{"compound": "β-Si₃N₄(0001) surface with 6.0 OH groups and 6.0 NH groups per nm²", "system": "etch step (*N)2(*NH)Si(OH) + HF(g) + H2O(g) → (*N)(*NH)SiF(OH) + *NH + H2O(g) (HF breaking the Si-N back bond (to *N), with H2O as the proton's relay), simulation box with 1.50 nm² in-plane area", "method": "rev-vdW-DF2//r²SCAN+rVV10", "remark": "not checked against measurements; a better way to the gas may need less; the surface is metastable, as it has a lower form", "desorption energy of the gas-phase product [eV]": 0.49}
{"compound": "chlorinated α-Al₂O₃(0001) (terminal Cl density 5.1 nm⁻², bridging OH density 5.1 nm⁻²)", "system": "reaction O-H* + ZrCl4 → O-ZrCl3* + HCl (first ligand exchange), simulation box cross-sectional area: 1.37 nm2", "method": "rev-vdW-DF2//r²SCAN+rVV10", "remark": "not checked against measurements; includes a rearrangement after desorption", "desorption energy E_des of the gaseous product [eV]": -0.29}
{"compound": "Si0.5Ge0.5(100)-(2×1), with one Cl on each dimer atom", "system": "etch step (*Ge)SiCl3 + Cl(g) → *Ge• + SiCl4(g) (Cl• breaking the last Si-Ge back bond, from the Si side; once the site has reacted with 2 Cl2), at a site where one Si atom starts bonded to Cl at 2.07, Cl at 2.07, Cl at 2.09, Cl at 2.68, Ge at 2.55 Å, 1.22 nm² cell", "method": "rev-vdW-DF2//r²SCAN+rVV10", "remark": "not checked against measurements; includes the strain of a crowded layer; one random arrangement of the alloy; other bonds change too", "desorption energy (E_des) of the gas-phase product [eV]": 0.30}
{"compound": "α-cristobalite SiO₂(101) surface with a single-silanol density of 4.9 nm⁻²", "system": "reaction O-Ni(dmamp)* + H2O → O-Ni(OH)* + Hdmamp (co-reactant's ligand exchange; following O-H* + Ni(dmamp)2 → O-Ni(dmamp)* + Hdmamp; the grafted Ni is bonded to one O and one OH of the surface; dmamp = 1-dimethylamino-2-methyl-2-propoxo), slab model with a 1.63 nm² lateral cell", "method": "RPBE//r²SCAN+rVV10", "remark": "not checked against measurements; the reference surface isn't in its lowest form; the reference surface relaxed to a lower form", "E_des of the gaseous product [eV]": 0.48}
{"compound": "Cl-terminated Si(100)-(2×1) (one Cl per dimer atom)", "system": "etch step (*Si)2(*SiCl)Si• + Cl2(g) → (*Si)2(*SiCl)SiCl + Cl(g) (the dangling bond taking Cl from Cl2), simulation box with 1.18 nm² in-plane area", "method": "RPBE//r²SCAN+rVV10", "remark": "not checked against measurements; a state is metallic, and so sensitive to the k-mesh; the by-product is still bonded", "desorption energy of the gas-phase product [eV]": 0.50}
{"compound": "unpassivated GaAs(110) surface", "system": "etch step *Ga + *AsH2 + HF(g) → *Ga-F + AsH3(g) (HF turning AsH2 into AsH3; once the site has reacted with 2 HF), simulation box with 1.35 nm² in-plane area", "method": "r²SCAN+rVV10", "remark": "not checked against measurements; a better way to the gas may need less", "desorption energy of the gas-phase product [eV]": 1.11}
{"compound": "bare (110) facet of RuO₂", "system": "etch step *Ru + *OH + HBr(g) → *Ru-Br + H2O(g) (HBr turning OH into H2O; once the site has reacted with 1 HBr), periodic surface cell, 1.18 nm² in area", "method": "rev-vdW-DF2//r²SCAN+rVV10", "remark": "not checked against measurements; a better way to the gas may need less; its electronic state is in doubt; r2SCAN+rVV10's magnetism here may be an artefact", "desorption energy (E_des) of the gas-phase product [eV]": 2.15}
{"compound": "bare (110) facet of InP", "system": "etch step *PH2 + *PH → *P + PH3(g) (PH3 forming from PH2 and a neighbouring PH; once the site has reacted with 3 HCl), periodic surface cell, 1.47 nm² in area", "method": "RPBE//r²SCAN+rVV10", "remark": "not checked against measurements; a better way to the gas may need less; the reference surface relaxed to a lower form", "desorption energy (E_des) of the gas-phase product [eV]": 0.53}
{"compound": "InF3(01-12)", "system": "ligand transfer F* + CCl4 → Cl* + CFCl3, which hands Cl to a top In atom (originally bonded to 6 F), 1.17 nm² cell", "method": "RPBE//r²SCAN+rVV10", "remark": "not checked against measurements; includes a rearrangement after desorption", "desorption energy (E_des) of the gas-phase product [eV]": -0.76}
{"compound": "m-ZrO₂(1̄11), clean surface", "system": "etch step *OH + *OH → *O + H2O(g) (H2O forming from OH and a neighbouring OH; once the site has reacted with 2 HCl), periodic surface cell, 1.33 nm² in area", "method": "ωB97M-V//r²SCAN+rVV10", "remark": "not checked against measurements; a better way to the gas may need less", "desorption energy (E_des) of the gas-phase product [eV]": 2.03}
{"compound": "Cl-covered GaN(0001) having three Cl atoms for each four uppermost Ga", "system": "ligand transfer Cl* + Hhfac → hfac* + HCl, which hands hfac to a top Ga atom (originally bonded to 3 N and 2 Cl), periodic surface cell, 1.05 nm² in area", "method": "HSE06-D3(BJ)//r²SCAN+rVV10", "remark": "not checked against measurements; includes a rearrangement after desorption; other bonds change too; the polar slab has an unscreened field", "desorption energy (E_des) of the gas-phase product [eV]": 0.02}
{"compound": "bare zinc-blende ZnS(110)", "system": "etch step *Zn + *SH + HCl(g) → *Zn-Cl + H2S(g) (HCl turning SH into H2S; once the site has reacted with 1 HCl), periodic surface cell, 1.22 nm² in area", "method": "RPBE//r²SCAN+rVV10", "remark": "not checked against measurements; a better way to the gas may need less; the product is barely a minimum", "desorption energy (E_des) of the gas-phase product [eV]": -0.47}
{"compound": "Ru(101̄0) with a terrace F coverage of 1.1 nm⁻²", "system": "etch step *RuO + *F → RuOF(g) (the Ru is an adatom, and takes F from the terrace), periodic surface cell, 0.92 nm² in area", "method": "r²SCAN+rVV10", "remark": "not checked against measurements; r2SCAN+rVV10's magnetism here may be an artefact; the open-shell product is less sure", "energy to desorb the gaseous product from its lowest-energy adsorbed form found [eV]": 6.35}
{"compound": "Co(0001) with a terrace F coverage of 1.2 nm⁻²", "system": "etch step *Co + *F → CoF(g) (the Co is an adatom, and takes F from the terrace), periodic surface cell, 0.84 nm² in area", "method": "r²SCAN+rVV10", "remark": "not checked against measurements; its electronic state is in doubt; the open-shell product is less sure", "energy to desorb the gaseous product from its lowest-energy adsorbed form found [eV]": 4.03}
{"compound": "hydroxylated hexagonal La2O3(0001), with 10.0 OH per nm²", "system": "etch step *La + *OH + HCl(g) → *La-Cl + H2O(g) (HCl turning OH into H2O), simulation box with 1.20 nm² in-plane area", "method": "rev-vdW-DF2//r²SCAN+rVV10", "remark": "not checked against measurements; includes a rearrangement after desorption; the surface has many forms, and lower ones may exist; the surface is metastable, as it has a lower form", "desorption energy of the gas-phase product [eV]": 0.31}
{"compound": "GaF₃(011̄2) with one added GaF₃ unit", "system": "ligand transfer F* + SiCl4 → Cl* + SiFCl3, which hands Cl to the added Ga atom (originally bonded to 6 F), periodic surface cell, 2.01 nm² in area", "method": "ωB97M-V//r²SCAN+rVV10", "remark": "not checked against measurements; includes a rearrangement after desorption; the product has a lower form", "desorption energy (E_des) of the gas-phase product [eV]": -0.24}